Relaxed structures from a DFT study of the Al vacancy at the Al core of the 30° Shockley partial in AlAs (F-43m)

They can include metastable forms and reference structures, such as a clean host or a free molecule. Learned potentials proposed many of the starting structures, and made any amorphous part.

The defect in the perfect supercell (Al287As288, net moment 3 μB), relaxed in r2SCAN:
575
Lattice="20.8685 -19.675 0 20.8685 19.675 0 0 0 16.0646" pbc="T T T"
As 20.871 -17.212 -0.001
Al 23.19 -16.392 -0.001
As 16.233 -13.936 -0.002
As 23.191 -13.932 -0.001
Al 18.551 -13.115 -0.001
Al 25.51 -13.112 -0.001
As 11.595 -10.656 -0.001
As 18.552 -10.655 -0.001
Al 13.914 -9.836 -0.001
Al 20.871 -9.835 -0.001
As 13.914 -7.377 -0.001
As 20.872 -7.375 -0.002
Al 9.276 -6.557 -0.001
Al 16.233 -6.556 -0.001
As 9.276 -4.097 -0.001
As 16.232 -4.097 -0.001
As 23.189 -4.096 -0.001
As 30.142 -4.094 0.002
As 37.105 -4.094 0
Al 4.639 -3.277 -0.001
Al 11.595 -3.277 -0.001
Al 18.551 -3.276 -0.001
As 4.639 -0.817 -0.001
As 11.595 -0.818 -0.001
As 18.55 -0.816 -0.001
As 25.507 -0.817 -0.001
As 39.421 -0.817 -0.001
Al 0.002 0.004 -0.002
Al 6.957 0.003 -0.001
Al 13.913 0.002 -0.001
Al 20.869 0.003 -0.001
As 6.958 2.462 -0.001
As 13.913 2.461 -0.001
As 20.869 2.463 -0.001
As 27.826 2.461 -0.001
Al 9.276 3.282 -0.001
Al 16.231 3.282 -0.001
Al 23.188 3.282 -0.001
Al 37.1 3.278 -0.001
As 9.277 5.741 -0.001
As 16.232 5.741 -0.001
As 23.187 5.742 -0.001
As 30.145 5.738 -0.001
Al 11.595 6.559 -0.002
Al 18.55 6.563 -0.001
Al 25.506 6.561 -0.001
Al 32.464 6.559 -0.001
As 11.594 9.015 0
As 25.506 9.02 -0.001
Al 20.868 9.841 -0.001
Al 27.825 9.839 -0.001
As 20.869 12.3 -0.001
As 27.825 12.299 -0.001
Al 23.187 13.12 -0.001
As 23.189 15.579 -0.001
Al 18.553 16.399 -0.002
Al 19.711 -16.393 2.007
As 19.712 -13.934 2.007
As 26.667 -13.933 2.007
Al 15.073 -13.116 2.007
Al 22.031 -13.113 2.007
As 15.074 -10.656 2.007
As 22.032 -10.654 2.006
As 28.987 -10.654 2.007
Al 10.436 -9.836 2.007
Al 17.393 -9.835 2.007
Al 24.352 -9.834 2.006
As 10.435 -7.377 2.007
As 17.393 -7.376 2.007
As 24.355 -7.375 2.004
As 31.302 -7.374 2.011
Al 12.754 -6.557 2.007
Al 19.712 -6.555 2.006
Al 26.677 -6.554 2.004
Al 33.615 -6.55 1.98
As 5.798 -4.097 2.007
As 12.754 -4.097 2.007
As 19.71 -4.096 2.007
As 26.667 -4.095 2.007
As 33.621 -4.095 2.011
Al 8.117 -3.277 2.007
Al 15.073 -3.277 2.007
Al 22.029 -3.276 2.007
Al 28.985 -3.276 2.008
Al 35.94 -3.279 2.005
As 1.16 -0.817 2.007
As 8.117 -0.818 2.007
As 15.073 -0.818 2.007
As 22.029 -0.817 2.007
As 28.984 -0.817 2.007
As 35.942 -0.819 2.007
Al 3.479 0.003 2.007
Al 10.435 0.002 2.007
Al 17.391 0.003 2.007
Al 24.348 0.003 2.007
Al 31.305 -0.007 2.005
Al 38.26 0.002 2.007
As 3.479 2.462 2.007
As 10.435 2.462 2.007
As 17.391 2.463 2.008
As 24.347 2.462 2.007
As 31.306 2.455 2.004
As 38.261 2.461 2.007
Al 5.798 3.282 2.007
Al 12.754 3.282 2.007
Al 19.71 3.283 2.007
Al 26.666 3.282 2.007
Al 33.623 3.278 2.006
As 12.753 5.74 2.007
As 19.709 5.742 2.007
As 26.666 5.741 2.007
As 33.623 5.738 2.006
Al 8.117 6.562 2.007
Al 15.068 6.567 2.001
Al 22.028 6.562 2.007
Al 28.985 6.559 2.007
As 15.066 9.032 1.998
As 22.027 9.021 2.007
As 28.985 9.019 2.007
Al 10.437 9.842 2.005
Al 17.386 9.844 2.002
Al 24.346 9.84 2.007
As 17.377 12.302 1.998
As 24.346 12.299 2.008
Al 19.702 13.122 2.001
Al 26.666 13.119 2.007
As 19.71 15.58 2.007
Al 22.029 16.398 2.007
As 20.87 -17.213 4.015
Al 23.189 -16.393 4.015
As 16.233 -13.934 4.015
As 23.189 -13.934 4.015
Al 18.552 -13.114 4.015
Al 25.508 -13.114 4.015
As 11.596 -10.656 4.015
As 18.553 -10.655 4.015
As 25.508 -10.655 4.015
Al 13.914 -9.836 4.015
Al 20.872 -9.835 4.014
Al 27.827 -9.835 4.015
As 13.915 -7.376 4.015
As 20.873 -7.375 4.014
As 27.826 -7.375 4.016
Al 9.275 -6.557 4.015
Al 16.234 -6.556 4.015
Al 23.193 -6.555 4.013
Al 30.144 -6.554 4.016
As 9.276 -4.097 4.015
As 16.233 -4.097 4.015
As 23.189 -4.096 4.015
As 30.144 -4.096 4.016
As 37.1 -4.095 4.014
Al 4.638 -3.277 4.015
Al 11.595 -3.277 4.015
Al 18.551 -3.276 4.015
Al 25.507 -3.276 4.015
Al 32.462 -3.276 4.016
As 4.638 -0.818 4.015
As 11.595 -0.818 4.015
As 18.55 -0.816 4.016
As 25.507 -0.817 4.015
As 32.464 -0.818 4.016
As 39.419 -0.817 4.015
Al 0.001 0.002 4.015
Al 6.957 0.002 4.015
Al 13.913 0.003 4.015
Al 20.869 0.004 4.015
Al 27.826 0.003 4.015
Al 34.783 0.002 4.015
As 6.957 2.462 4.015
As 13.913 2.462 4.015
As 20.869 2.463 4.016
As 27.826 2.462 4.015
As 34.783 2.461 4.015
Al 9.276 3.282 4.015
Al 16.23 3.286 4.014
Al 23.188 3.282 4.015
Al 30.146 3.278 4.013
Al 37.101 3.281 4.015
As 9.276 5.741 4.015
As 16.228 5.748 4.012
As 23.187 5.742 4.016
As 30.146 5.738 4.014
Al 11.594 6.562 4.015
Al 18.548 6.564 4.014
Al 25.506 6.561 4.015
Al 32.464 6.559 4.015
As 11.593 9.021 4.014
As 18.546 9.024 4.013
As 25.506 9.02 4.016
Al 13.91 9.844 4.011
Al 20.866 9.842 4.014
Al 27.825 9.838 4.015
As 13.909 12.302 4.006
As 20.861 12.301 4.012
As 27.825 12.298 4.016
Al 16.227 13.121 4.011
Al 23.183 13.12 4.013
As 23.188 15.579 4.015
Al 18.55 16.398 4.015
Al 19.711 -16.393 6.023
As 19.711 -13.934 6.023
As 26.667 -13.934 6.023
Al 15.074 -13.114 6.023
Al 22.03 -13.114 6.023
As 15.074 -10.655 6.023
As 22.03 -10.655 6.023
As 28.986 -10.655 6.023
Al 10.436 -9.837 6.023
Al 17.393 -9.835 6.023
Al 24.349 -9.835 6.023
As 10.436 -7.377 6.023
As 17.394 -7.376 6.023
As 24.349 -7.375 6.023
As 31.302 -7.375 6.023
Al 12.755 -6.557 6.023
Al 19.714 -6.556 6.023
Al 26.667 -6.555 6.023
Al 33.618 -6.552 6.023
As 5.797 -4.097 6.023
As 12.755 -4.097 6.023
As 19.711 -4.096 6.023
As 26.666 -4.096 6.023
As 33.622 -4.095 6.023
Al 8.116 -3.278 6.023
Al 15.073 -3.277 6.023
Al 22.029 -3.276 6.023
Al 28.985 -3.276 6.023
Al 35.941 -3.277 6.023
As 1.16 -0.817 6.023
As 8.117 -0.818 6.023
As 15.073 -0.817 6.023
As 22.029 -0.817 6.023
As 28.985 -0.817 6.023
As 35.942 -0.817 6.023
Al 3.479 0.002 6.023
Al 10.435 0.002 6.023
Al 17.39 0.006 6.023
Al 24.348 0.003 6.023
Al 31.304 0.003 6.023
Al 38.26 0.002 6.023
As 3.479 2.462 6.023
As 10.435 2.462 6.023
As 17.389 2.467 6.023
As 24.348 2.462 6.023
As 31.305 2.461 6.023
As 38.261 2.462 6.023
Al 5.798 3.282 6.023
Al 12.753 3.282 6.023
Al 19.709 3.284 6.023
Al 26.667 3.282 6.023
Al 33.624 3.281 6.023
As 12.753 5.742 6.023
As 19.707 5.744 6.023
As 26.666 5.741 6.023
As 33.624 5.74 6.023
Al 8.117 6.561 6.023
Al 15.07 6.565 6.023
Al 22.027 6.563 6.023
Al 28.986 6.558 6.023
As 15.069 9.025 6.023
As 22.025 9.022 6.023
As 28.986 9.018 6.023
Al 10.436 9.84 6.023
Al 17.388 9.843 6.023
Al 24.345 9.84 6.023
As 17.386 12.301 6.023
As 24.342 12.3 6.023
Al 19.705 13.121 6.023
Al 26.663 13.118 6.023
As 19.709 15.579 6.023
Al 22.028 16.398 6.023
As 20.87 -17.213 8.031
Al 23.189 -16.393 8.031
As 16.233 -13.934 8.031
As 23.189 -13.934 8.031
Al 18.552 -13.114 8.031
Al 25.508 -13.114 8.031
As 11.596 -10.656 8.031
As 18.553 -10.655 8.031
As 25.508 -10.655 8.031
Al 13.914 -9.836 8.031
Al 20.872 -9.835 8.032
Al 27.827 -9.835 8.031
As 13.915 -7.376 8.031
As 20.873 -7.375 8.032
As 27.826 -7.375 8.03
Al 9.275 -6.557 8.031
Al 16.234 -6.556 8.031
Al 23.193 -6.555 8.033
Al 30.144 -6.555 8.03
As 9.276 -4.097 8.031
As 16.233 -4.097 8.031
As 23.189 -4.096 8.031
As 30.144 -4.096 8.03
As 37.1 -4.095 8.032
Al 4.638 -3.277 8.031
Al 11.595 -3.277 8.031
Al 18.551 -3.276 8.031
Al 25.507 -3.276 8.031
Al 32.462 -3.276 8.03
As 4.638 -0.818 8.031
As 11.595 -0.818 8.031
As 18.55 -0.816 8.03
As 25.507 -0.817 8.031
As 32.464 -0.818 8.03
As 39.419 -0.817 8.031
Al 0.001 0.003 8.031
Al 6.957 0.002 8.031
Al 13.913 0.003 8.031
Al 20.869 0.004 8.031
Al 27.826 0.003 8.031
Al 34.783 0.002 8.031
As 6.957 2.462 8.031
As 13.913 2.462 8.031
As 20.869 2.463 8.031
As 27.826 2.462 8.031
As 34.783 2.461 8.031
Al 9.276 3.282 8.031
Al 16.23 3.286 8.033
Al 23.188 3.282 8.031
Al 30.146 3.278 8.033
Al 37.101 3.281 8.031
As 9.276 5.741 8.031
As 16.228 5.748 8.034
As 23.187 5.742 8.031
As 30.146 5.738 8.032
Al 11.594 6.562 8.031
Al 18.548 6.564 8.032
Al 25.506 6.561 8.031
Al 32.464 6.559 8.032
As 11.593 9.021 8.032
As 18.546 9.024 8.033
As 25.506 9.02 8.031
Al 13.91 9.845 8.035
Al 20.866 9.842 8.032
Al 27.825 9.838 8.031
As 13.909 12.302 8.04
As 20.861 12.301 8.034
As 27.825 12.298 8.03
Al 16.227 13.121 8.035
Al 23.183 13.12 8.033
As 23.188 15.579 8.031
Al 18.55 16.398 8.031
Al 19.711 -16.393 10.039
As 19.712 -13.934 10.039
As 26.667 -13.933 10.039
Al 15.073 -13.116 10.04
Al 22.031 -13.113 10.04
As 15.074 -10.656 10.04
As 22.032 -10.654 10.04
As 28.987 -10.654 10.039
Al 10.436 -9.836 10.039
Al 17.393 -9.835 10.04
Al 24.352 -9.834 10.04
As 10.435 -7.377 10.039
As 17.393 -7.376 10.04
As 24.355 -7.375 10.042
As 31.302 -7.375 10.035
Al 12.754 -6.557 10.039
Al 19.712 -6.555 10.04
Al 26.677 -6.554 10.042
As 5.798 -4.097 10.039
As 12.754 -4.097 10.039
As 19.71 -4.096 10.039
As 26.667 -4.096 10.039
As 33.621 -4.094 10.035
Al 8.117 -3.277 10.039
Al 15.073 -3.277 10.039
Al 22.029 -3.276 10.04
Al 28.985 -3.276 10.038
Al 35.94 -3.278 10.041
As 1.161 -0.817 10.039
As 8.117 -0.818 10.039
As 15.073 -0.818 10.039
As 22.029 -0.816 10.039
As 28.984 -0.817 10.039
As 35.942 -0.819 10.039
Al 3.479 0.003 10.039
Al 10.435 0.002 10.039
Al 17.391 0.003 10.039
Al 24.348 0.003 10.039
Al 31.306 -0.007 10.041
Al 38.26 0.002 10.039
As 3.479 2.462 10.039
As 10.435 2.462 10.039
As 17.391 2.463 10.039
As 24.347 2.462 10.039
As 31.306 2.455 10.042
As 38.261 2.462 10.039
Al 5.798 3.282 10.039
Al 12.754 3.281 10.039
Al 19.71 3.283 10.039
Al 26.666 3.282 10.04
Al 33.623 3.278 10.04
As 12.753 5.74 10.039
As 19.709 5.743 10.039
As 26.666 5.741 10.039
As 33.623 5.738 10.04
Al 8.117 6.562 10.039
Al 15.068 6.567 10.045
Al 22.028 6.562 10.039
Al 28.985 6.559 10.04
As 15.066 9.032 10.048
As 22.027 9.021 10.039
As 28.985 9.019 10.039
Al 10.437 9.842 10.041
Al 17.386 9.844 10.044
Al 24.346 9.84 10.039
As 17.377 12.302 10.048
As 24.346 12.299 10.039
Al 19.702 13.121 10.045
Al 26.666 13.118 10.039
As 19.71 15.58 10.039
Al 22.029 16.398 10.039
Al 33.615 -6.55 10.066
As 20.871 -17.212 12.047
Al 23.19 -16.392 12.047
As 16.233 -13.936 12.048
As 23.191 -13.932 12.048
Al 18.551 -13.115 12.047
Al 25.51 -13.112 12.047
As 11.595 -10.656 12.047
As 18.552 -10.655 12.048
As 25.513 -10.652 12.048
Al 13.914 -9.836 12.047
Al 20.872 -9.835 12.047
Al 27.834 -9.831 12.049
As 13.914 -7.377 12.047
As 20.872 -7.375 12.048
Al 9.276 -6.557 12.047
Al 16.233 -6.556 12.047
Al 23.192 -6.555 12.048
As 9.276 -4.097 12.047
As 16.232 -4.097 12.047
As 23.189 -4.096 12.047
As 30.142 -4.094 12.044
As 37.105 -4.094 12.047
Al 4.639 -3.277 12.047
Al 11.595 -3.277 12.047
Al 18.551 -3.276 12.047
Al 25.508 -3.276 12.048
As 4.639 -0.817 12.047
As 11.595 -0.818 12.047
As 18.55 -0.816 12.047
As 25.507 -0.817 12.047
As 39.421 -0.817 12.047
Al 0.002 0.004 12.048
Al 6.957 0.003 12.047
Al 13.913 0.002 12.047
Al 20.869 0.003 12.047
Al 27.826 0.002 12.048
Al 34.782 -0.006 12.048
As 6.957 2.462 12.047
As 13.913 2.461 12.047
As 20.869 2.463 12.047
As 27.826 2.461 12.047
As 34.782 2.456 12.048
Al 9.276 3.282 12.047
Al 16.232 3.282 12.047
Al 23.188 3.282 12.047
Al 30.145 3.278 12.048
Al 37.1 3.278 12.047
As 9.276 5.741 12.047
As 16.232 5.741 12.047
As 23.187 5.742 12.047
As 30.145 5.738 12.048
Al 11.595 6.559 12.048
Al 18.55 6.563 12.047
Al 25.506 6.561 12.047
Al 32.464 6.559 12.047
As 11.594 9.015 12.047
As 18.549 9.021 12.048
As 25.506 9.02 12.047
Al 20.868 9.841 12.047
Al 27.825 9.839 12.047
As 20.869 12.3 12.047
As 27.825 12.299 12.047
Al 23.187 13.12 12.047
As 23.189 15.579 12.047
Al 18.553 16.399 12.048
As 27.843 -7.373 12.053
Al 30.178 -6.55 12.057
Al 32.469 -3.308 12.056
As 32.467 -0.833 12.053
Al 13.9 9.859 12.069
As 13.895 12.312 12.076
Al 16.21 13.126 12.069
Al 19.709 -16.396 14.055
As 19.71 -13.936 14.055
As 26.672 -13.928 14.055
Al 15.073 -13.116 14.055
Al 22.03 -13.114 14.055
As 15.073 -10.656 14.055
As 22.032 -10.654 14.055
As 28.999 -10.643 14.055
Al 10.435 -9.836 14.055
Al 17.392 -9.836 14.055
Al 24.351 -9.834 14.055
As 10.435 -7.377 14.055
As 17.393 -7.376 14.055
As 24.354 -7.375 14.055
As 31.349 -7.36 14.056
Al 12.754 -6.557 14.055
Al 19.712 -6.556 14.055
Al 26.675 -6.555 14.055
As 5.798 -4.097 14.055
As 12.754 -4.097 14.055
As 19.71 -4.096 14.055
As 26.668 -4.096 14.055
As 33.622 -4.139 14.055
Al 8.117 -3.277 14.055
Al 15.073 -3.277 14.055
Al 22.029 -3.276 14.055
Al 28.988 -3.279 14.055
Al 35.931 -3.308 14.056
As 1.162 -0.816 14.055
As 8.117 -0.818 14.055
As 15.073 -0.818 14.055
As 22.029 -0.817 14.055
As 28.985 -0.819 14.055
As 35.935 -0.833 14.055
Al 3.481 0.004 14.055
Al 10.435 0.002 14.055
Al 17.391 0.003 14.055
Al 24.347 0.003 14.055
Al 31.306 -0.006 14.055
Al 38.258 -0.007 14.055
As 3.482 2.465 14.055
As 10.435 2.461 14.055
As 17.391 2.463 14.055
As 24.347 2.462 14.055
As 31.305 2.456 14.055
As 38.258 2.456 14.055
Al 5.801 3.285 14.055
Al 12.754 3.281 14.055
Al 19.709 3.283 14.055
Al 26.666 3.282 14.055
Al 33.623 3.278 14.055
As 12.754 5.739 14.055
As 19.709 5.742 14.055
As 26.666 5.741 14.055
As 33.623 5.738 14.055
Al 8.125 6.567 14.055
Al 15.072 6.56 14.055
Al 22.028 6.562 14.055
Al 28.985 6.559 14.055
As 15.073 9.016 14.055
As 22.028 9.021 14.055
As 28.985 9.019 14.055
Al 17.388 9.843 14.055
Al 24.346 9.84 14.055
Al 10.463 9.861 14.056
As 17.396 12.301 14.055
As 24.346 12.3 14.055
Al 19.711 13.121 14.055
Al 26.666 13.119 14.055
As 19.712 15.58 14.055
Al 22.03 16.4 14.055
Al 13.9 9.86 16.042
As 13.893 12.313 16.032
Al 16.208 13.126 16.041
As 25.513 -10.652 16.062
Al 27.834 -9.831 16.062
As 27.843 -7.373 16.058
Al 23.192 -6.555 16.063
Al 30.178 -6.55 16.054
Al 25.508 -3.276 16.063
Al 32.469 -3.308 16.054
As 32.467 -0.833 16.058
Al 27.826 0.002 16.063
Al 34.781 -0.006 16.062
As 34.782 2.456 16.063
Al 30.145 3.278 16.063
As 18.549 9.021 16.063
